Simulation summary

Q: What does OFR2 give for Ru incorporated on the vanadium sublattice in A15 V₃Si (space group Pm3̄n) (1/24 substitution) (remark: doubtful: it includes the strain energy of another functional's geometry)?
A: The substitutional energy is -1.00 eV.

Q: What does MS-B86bl give for a (0 1 0) slab of AlAu₄ (space group Cmmm) (film thickness 9.7 Å) (remark: doubtful: it includes the strain energy of another functional's geometry)?
A: The surface energy σ is 0.96 J/m².

Q: What does r2SCAN+SOC give for a (1 0 1) slab of ZnRu₄Hf₅ (space group P4/mmm) (film thickness 12.6 Å)?
A: The calculated energy gap is 0.00 eV.

Q: What does DFT-LDA give for a (1 0 0) slab of CoFeBaP₂ (space group I4̄m2) (film thickness 7.4 Å) (remark: doubtful: it includes the strain energy of another functional's geometry)?
A: The surface energy σ is 1.77 J/m².